crystal; system; method; remark; result
otherwise clean Si0.5Ge0.5(001)-2×1, strained to the lattice of Si (−2.0%); "reaction Al(CH3)2* → AlCH3* + CH3* (decomposition of an adsorbed fragment; the group's CH3 moves to a surface Si atom that is three or more bonds from its site, and its Al atom bonds to a surface Si atom that is two bonds from its site) at the two atoms of one dimer (Si-Al(CH3)2 and Si-CH3), 2.36 nm² cell"; HSE06-D3(BJ)//r2SCAN+rVV10; "r2SCAN+rVV10 missed its lab check on barriers; a state with two lone dangling bonds may have a lower, spin-polarized form; one random arrangement of the alloy; the surface rearranged as it relaxed"; "activation energy from the start of the reaction path 0.43 eV; reverse reaction barrier 1.18 eV"
P substituting for Mo at the coincidence interface of tetragonal MoSi2(110) with O-terminated α-quartz SiO2(0001); one solute atom per 1.59 nm², matched at 9:7 surface cells, rotated by 19°, SiO2 strained by 4.4% and 4%; DFT (PBEsol); "the same calculation in r2SCAN missed its lab check; an idealized interface, with no sites tried inside the SiO2; the partner has distorted; the conductor would break within itself first; the fracture surfaces are metastable; the bare oxygen-rich face may have a lower form"; Rice-Wang embrittlement energy per solute atom, signed negative for embrittlers and positive for cohesion enhancers, solute ending up on the MoSi2 fracture surface -0.82 eV